Computed values

Sc2GaN3 (I4/mmm), cell parameters taken from Sc2InN3; LDA; calculated band-gap energy: 0.46 eV
Hf2ZrS6 (P-3m1); HSE06@PBE; calculated band-gap energy: 1.68 eV
Li2HfWO6 (R3), strained +4.5% in shear between [0001] and [1-100]; HSE06@PBE; calculated band-gap energy: 4.88 eV
CdZnSn2O6 (R3), +1% biaxial strain in the (0001) plane; r2SCAN; calculated band-gap energy: 1.53 eV
Pb3SnTi2O9 (Cm); HSE06; calculated band-gap energy: 3.55 eV
Cs2NaBiI6 (Fm-3m), +0.75% biaxial strain in the (111) plane; PBE; calculated band-gap energy: 2.09 eV
CuWO4 (P-1), +3% biaxial strain in the (010) plane; HSE06; calculated band-gap energy: 2.76 eV [measured: unstrained CuWO4 (P-1): band gap 2.3 eV]
W3Se5S, nanosheet, both in-plane lattice constants changed by +1%; HSE06@PBE; calculated band-gap energy: 2.13 eV
Ba2CuO2Cl (R-3m), -2% biaxial strain parallel to (0001); PBE; calculated band-gap energy: 2.45 eV
beta-NaS (P63/mmc); PBE0@PBE; calculated band-gap energy: 3.08 eV
ordered Ga0.5Al0.5As0.5Sb0.5 (R3m), +1% axial strain in the [0001] direction; SCAN; calculated band-gap energy: 0.62 eV
MgGeSi (R3m); TPSS; calculated band-gap energy: 0.00 eV